Formula; Symmetry; Method; Volume per atom [Å^3/atom]
orthorhombic Al4Ba7Si9; Fmm2; r2SCAN; 28.2
rhombohedral F4H3Na; R-3c; r2SCAN; 9.9
cubic Fe4MgZr; F-43m; r2SCAN; 14.4
orthorhombic FrHgLaS3; Cmcm; r²SCAN+rVV10; 30.9
hexagonal Cu3Mg; P63/mmc; r2SCAN; 13.0
monoclinic InO6V2; C2; r²SCAN+U; 10.8
hexagonal Bi3SSc5; P63/mcm; r2SCAN; 22.5
orthorhombic MoO8PaSc2; Cmmm; r2SCAN; 12.6
orthorhombic Au14PtZn; Amm2; r2SCAN; 17.2
orthorhombic Ga2TaZr; Pnma; r2SCAN; 17.8
hexagonal F5P; P63/mmc; r²SCAN+rVV10; 12.5
tetragonal AlPd6Zn; P4/mmm; r2SCAN; 14.5
monoclinic Ba2InPd2; C2/c; r2SCAN; 28.3
triclinic C6Cr2Mn21; P1; r2SCAN; 10.6
YMn5Ge3; Cmcm; r2SCAN; 17.3
tetragonal Mn3Pd12Te; P4/mmm; r2SCAN; 15.3
cubic CdCl6Cs2Hg; Fm-3m; r²SCAN+rVV10; 28.9
tetragonal Br4CaFr2; I4/mmm; r²SCAN+rVV10; 41.3
orthorhombic AlBa2Ge3; Pmm2; r2SCAN; 28.1
orthorhombic Ag3AuLa2; Pmm2; r2SCAN; 24.6
orthorhombic Ag2F7Hg2Rb; Immm; r2SCAN; 17.4
trigonal HgI6Ni2; P-31m; r²SCAN+U+rVV10; 32.3
trigonal Br6RbSnV; P312; r²SCAN+U+rVV10; 35.1
orthorhombic B6CoY2; Pbam; r2SCAN; 10.5